Ca2Ta2O7 (C2/m), Mo substituting for Ta, 1 in 6
functional: PBEsol
substitution energy: 3.50 eV

half-Heusler TiPtGe, Y on the Pt site (YPt), 1 in 8
functional: PBEsol
substitution energy: 6.23 eV